At the SevenNet-0 (machine-learned potential) level, barium silver tin sulfide (BaAg₂SnS₄) (I222) shows a formation energy from the elements of -0.79 eV atom⁻¹. According to PET-OMAD-S (machine-learned potential), RhCuAl₂ intermetallic (P4/mmm) has a formation energy from the elements of -0.66 eV atom⁻¹.